crystal & symmetry & functional & result & experiment \\
\hline
monoclinic C$_{4}$H$_{14}$CuK$_{2}$N$_{6}$O$_{8}$ & P2$_{1}$/c, No. 14 & r2SCAN+rVV10 & E_above_hull 50 meV atom⁻¹; crystal binding energy relative to isolated atoms 4.31 eV per atom; D$_{calc}$ 2.08 g/cm^3 & - \\
wurtz-stannite AgCd$_{2}$GaS$_{4}$ & - & DFT-r2SCAN & modulus of elasticity in shear 18.6 GPa; Young's modulus 50.8 GPa; Poisson's ratio 0.37; D$_{calc}$ 4.69 g/cm^3; B 62.7 GPa; A$_{U}$ 0.20 & density 4.7557 g/cm³ (orthorhombic, X-ray density) \\
beta-CrHgO$_{4}$ & - & DFT-r2SCAN & mean Hg Bader volume 17.7 Å^3; mean Cr Bader volume 7.4 Å^3; mean O Bader volume 15.9 Å^3 & - \\
monoclinic Ni$_{2}$Y$_{2}$Zn$_{3}$ & C2/m, No. 12 & DFT-r2SCAN & bulk modulus K 95 GPa & - \\
K2IrAgH6 & P-3m1 & DFT-r2SCAN & E$_{f}$ -0.34 eV per atom & - \\
Ti4Zn3Al2 & C2/m & DFT-r2SCAN & average QTAIM charge of Ti 0.86 e; average QTAIM charge of Zn -0.94 e; average QTAIM charge of Al -0.31 e & - \\
tetragonal AsGa$_{3}$La$_{2}$Pt$_{4}$ & P$\bar{4}$m2, No. 115 & DFT-r2SCAN & La 5d contribution to N(E$_{F}$) in states per eV per La atom 0.75; La 4f contribution to N(E$_{F}$) in states per eV per La atom 0.077; Pt 5d contribution to N(E$_{F}$) in states per eV per Pt atom 0.31; Ga 4s contribution to N(E$_{F}$) in states per eV per Ga atom 0.063; Ga 4p contribution to N(E$_{F}$) in states per eV per Ga atom 0.50; As 4s contribution to N(E$_{F}$) in states per eV per As atom 0.050 & - \\
orthorhombic NiPtY$_{6}$ & Pmc2$_{1}$, No. 26 & DFT-r2SCAN & average volume per atom 27.4 Å³ per atom & - \\